- L12 Cu3Al (space group Pm-3m), dilute Pd solute: r²SCAN (remark: it replaces Cu; with a chemical potential of -0.06 eV for the replaced atom) solution energy relative to the elemental solute -0.80 eV
- Pb₆B₁₀O₂₁ (space group #2), missing Pb atom, most favourable growth environment for this defect, position 2i, (x, y, z) = (0.34, 0.14, 0.7): r2SCAN with HSE06 band edges (remark: further charges may be stable) defect formation energy with E_F halfway between the VBM and CBM 0.93 eV
- MgCdTe2 (space group P3m1), N on Te's site, site 1b at 1/3 2/3 0.12, in the growth that favours it most: r2SCAN+rVV10 with HSE06 band edges defect formation energy with E_F halfway between the VBM and CBM 1.87 eV
- CaMgGe₂O₆ (space group #15), F substitutional on O, on the 8f position with (x, y, z) = (0.14, 0.26, 0.66): HSE06 (+1/-1) CTL above the VBM 4.14 eV, (+1/-1) CTL below the CBM 1.03 eV
- Hf₃SiO₈ (space group #121), Nb substitutional on Hf, Wyck. 4d, x/a = 0, y/b = 0.5, z/c = 0.25: r2SCAN with HSE06 band edges (remark: further charges may be stable) number of unpaired electrons in the +1 charge state 0.00, number of unpaired electrons in the 0 charge state 1, number of unpaired electrons in the -1 charge state 2, number of unpaired electrons in the -3 charge state 0.00
- CuAl2-type diiron boride, dilute Si impurity: r²SCAN (remark: it replaces B; with a chemical potential of -0.73 eV for the replaced atom) solution energy relative to the elemental solute 0.07 eV
- alpha-Ta₃P (001), half a layer of TaP termination above 2 Ta: r²SCAN work function φ 4.29 eV
- zincblende Si₀.₅Ge₀.₅, defect pair of a P substitutional on Si and a C substitutional on Si, ordered arrangement of the alloy atoms: HSE06 (remark: C_Si–P_Si(+1) can rearrange into a lower defect) total spin moment for q = +1 0 μB
- Cs2ZnBr4 (space group Pnma), (001) surface, ending in Cs over 2 Br, from the bulk band edges: HSE06 valence band maximum below the vacuum level 6.64 eV
- CaBi₄O₉ (space group #13): r²SCAN shortest Bi–O bond length 2.01 angstrom, shortest Ca–O bond length 2.34 angstrom
- BaSrAg2Te2F2 (space group P4mm), Te vacancy, site 1a at 0 0 0.81, in the growth that favours it most: r2SCAN with HSE06 band edges (remark: further charges may be stable) formation energy at the VBM for charge state +2 0.91 eV, formation energy at the VBM for charge state +1 1.51 eV, formation energy at the VBM for charge state 0 1.99 eV, formation energy at the VBM for charge state -1 3.98 eV, formation energy at the VBM for charge state -2 6.13 eV, formation energy at the VBM for charge state -3 8.53 eV
- AgZnInTe₃ (space group #8), missing Ag atom, under the most favorable growth conditions for the defect: r2SCAN+rVV10 with HSE06 band edges formation energy at the VBM for charge state +1 1.28 eV, formation energy at the VBM for charge state 0 0.55 eV, formation energy at the VBM for charge state -1 0.58 eV
- C₈H₅CoKO₅ (space group #15): r2SCAN+rVV10 net magnetisation M of the isolated layer 0.00 μB per formula unit, vertical distance between the top and bottom atoms of a layer 12.97 angstrom, basal spacing of the crystal 10.13 angstrom, closest atomic contact between neighboring layers 2.00 angstrom
- Ba₂GeSb₄S₁₀ (101) (space group #135), half a layer of Ba termination above half a layer of S, half a layer of Ba and SbS, from the bulk band edges: r2SCAN+rVV10 electron affinity χ 3.36 eV
- CaMnSn (101) (space group #129), Sn termination above Mn, from the bulk band edges: r²SCAN electron affinity χ 4.11 eV
- BaLaAlO₄ (010) (space group #19), half a layer of La₂O₂ termination above BaO, pattern: 1 of 2 that end so, from the bulk band edges: r²SCAN electron affinity χ -0.72 eV
- YPt2B (space group P6222), (10-11) surface, ending in half a plane of Y over YPt: r²SCAN outward displacement of the outermost Y atoms relative to the slab centre -0.23 angstrom
- Y₂Au₂In (201) (space group #127), Au termination above Y: r²SCAN outward displacement of the outermost Au atoms relative to the slab centre -0.23 angstrom
- Na₂BeB₂O₅ (space group #15), Li substitutional on Be: r2SCAN with HSE06 band edges (remark: further charges may be stable) (0/-1) CTL above the VBM 2.63 eV, (0/-1) CTL below the CBM 4.13 eV
- Rb2BeF4 (space group Pnma), (100) surface, ending in Rb over F: r²SCAN outward displacement of the outermost Rb atoms relative to the slab centre -0.15 angstrom
- CaY₂Se₂S₂ (001) (space group #10), half a layer of Ca termination above Se, from the bulk band edges: r2SCAN+rVV10 valence band maximum below the vacuum level 3.68 eV
- Sr₂MgAs₂ (space group #36), C substitutional on As, 4a (0, 0.17, 0.73): r2SCAN+rVV10 with HSE06 band edges zero-phonon line (ZPL) for electron capture at q = 0 1.09 eV, reorganization energy for electron capture by the q = 0 defect 0.39 eV, average phonon energy for electron capture in charge state 0 22 meV, lower limit of the Huang-Rhys parameter for electron capture at q = 0 17.6, classical electron capture barrier ΔE_b (initial charge 0) 0.31 eV, luminescence peak if a centre of charge 0 captures an electron radiatively 0.70 eV
- grossular (Ca₃Al₂Si₃O₁₂), N substitutional on O: DD-RSH-CAM (remark: further charges may be stable) (0/-1) CTL above the VBM 4.81 eV, (0/-1) CTL below the CBM 4.37 eV
- Mg3HgTe4 (space group P-43m), N on Te's site, in the growth that favours it most: r2SCAN+rVV10 with HSE06 band edges defect formation energy with E_F halfway between the VBM and CBM 2.76 eV